Calculated properties

With r²SCAN, we obtain for the (0001) surface of Sc3Ga (P63/mmc) (9.8 Å film) a vacuum work function of 3.72 eV.
With PBEsol, we obtain for the (100) face of C1 O5 Ti4 (C2/m) (6.1 Å thick) a vacuum work function of 3.28 eV.